DFT results

r2SCAN, against HSE06's band edges predicts that Fe on Ga's site in Mg2GaPN4 in Pmn21 has a donor CTL below the CB minimum of 3.65 eV, an energy depth of the deepest Fe-related level of 1.37 eV and an acceptor transition level relative to the valence band maximum of 2.68 eV.
r2SCAN, against HSE06's band edges gives interstitial Cl in forsterite (Mg2SiO4) in Pnma a donor CTL below the CB minimum of 3.89 eV and an ionization energy of the deepest defect level, measured from the nearer band edge of 2.80 eV.
r2SCAN+rVV10, against HSE06's band edges gives a substitutional Ni impurity at the Cu site in CsCuAl2Te4 in Ima2, orthorhombic a donor CTL below the CB minimum of 2.15 eV, an acceptor transition level relative to the valence band maximum of 1.46 eV, an ionization energy of the deepest defect level, measured from the nearer band edge of 1.10 eV, an E_peak of the acceptor emission of 1.21 eV and a classical capture barrier of 1.49 eV.
r2SCAN, against HSE06's band edges predicts that a substitutional N impurity at the O site in LaYO2(O2) in Cm, monoclinic has a donor CTL below the CB minimum of 3.58 eV, an acceptor transition level relative to the valence band maximum of 2.77 eV, a classical capture barrier of 0.57 eV and an E_peak of the acceptor emission of 1.62 eV.
r2SCAN, against HSE06's band edges gives a substitutional Be impurity at the Al site in YAl15N16 in Pmm2, orthorhombic a donor CTL below the CB minimum of 2.32 eV, an acceptor transition level relative to the valence band maximum of 1.58 eV and an ionization energy of the deepest defect level, measured from the nearer band edge of 1.58 eV.
a hydrogen-like model (on r2SCAN+rVV10's band mass) gives a H interstitial defect in PdSiSe in Pca21, orthorhombic (remark: a hydrogen-like estimate) a donor CTL below the CB minimum of 0.00 eV and an ionization energy of the deepest defect level, measured from the nearer band edge of 0.00 eV.
r2SCAN, against HSE06's band edges gives interstitial H in KGa3O5 in Pna21 a donor CTL below the CB minimum of 0.14 eV, an acceptor transition level relative to the valence band maximum of 3.93 eV, an ionization energy of the deepest defect level, measured from the nearer band edge of 0.14 eV and a formation energy of H_i⁺ at the VBM relative to H2 gas of -2.57 eV.
r2SCAN+rVV10, against HSE06's band edges predicts that a H interstitial defect in TaBr3Cl in C2/m, monoclinic (remark: relaxed again to an a axis 11% shorter than its try's) has a donor CTL below the CB minimum of 0.91 eV, an acceptor transition level relative to the valence band maximum of 1.54 eV, an ionization energy of the deepest defect level, measured from the nearer band edge of 0.91 eV and a formation energy of H_i⁺ at the VBM of 0.36 eV.
r2SCAN, against HSE06's band edges predicts that a substitutional Ca impurity at the La site in La6WO12 in R-3, rhombohedral has a donor CTL below the CB minimum of 3.55 eV, an acceptor transition level relative to the valence band maximum of 1.06 eV and an ionization energy of the deepest defect level, measured from the nearer band edge of 1.06 eV.
r2SCAN+rVV10, against HSE06's band edges predicts that a H interstitial defect in HgBe7Te8 in F-43m, cubic has a donor CTL below the CB minimum of 1.40 eV, an acceptor transition level relative to the valence band maximum of 0.55 eV, an ionization energy of the deepest defect level, measured from the nearer band edge of 0.55 eV and a formation energy of H_i⁺ at the VBM of 1.65 eV.
r2SCAN, against HSE06's band edges gives a H interstitial defect in MgBeSi2C3 in P63/mmc, hexagonal a donor CTL below the CB minimum of 0.52 eV, an acceptor transition level relative to the valence band maximum of 1.86 eV, an ionization energy of the deepest defect level, measured from the nearer band edge of 0.52 eV and a formation energy of H_i⁺ at the VBM of 0.56 eV.
r2SCAN+rVV10, against HSE06's band edges gives a H interstitial defect in CdSnTe2 in R3m, rhombohedral a donor CTL below the CB minimum of 0.74 eV, an acceptor transition level relative to the valence band maximum of 0.48 eV, an ionization energy of the deepest defect level, measured from the nearer band edge of 0.48 eV and a formation energy of H_i⁺ at the VBM of 1.21 eV.
r2SCAN, against HSE06's band edges predicts that a Cu interstitial defect in wolframite-type ScTaO4 in P2/c, monoclinic has a donor CTL below the CB minimum of 0.73 eV, an acceptor transition level relative to the valence band maximum of 5.18 eV and an ionization energy of the deepest defect level, measured from the nearer band edge of 2.73 eV.
r2SCAN, against HSE06's band edges predicts that a H interstitial defect in Sn2O(SO4) in P-421c, tetragonal has a donor CTL below the CB minimum of 2.14 eV, an ionization energy of the deepest defect level, measured from the nearer band edge of 2.14 eV, an acceptor transition level relative to the valence band maximum of 2.45 eV and a formation energy of H_i⁺ at the VBM of -0.73 eV.
r2SCAN, against HSE06's band edges gives a Na interstitial defect in MgBeAl2Si2N6 in P21, monoclinic a donor CTL below the CB minimum of 1.22 eV and an ionization energy of the deepest defect level, measured from the nearer band edge of 1.22 eV.
r2SCAN, against HSE06's band edges predicts that interstitial Cu in TaBO4 in I41/amd has a donor CTL below the CB minimum of 0.57 eV and an ionization energy of the deepest defect level, measured from the nearer band edge of 2.05 eV.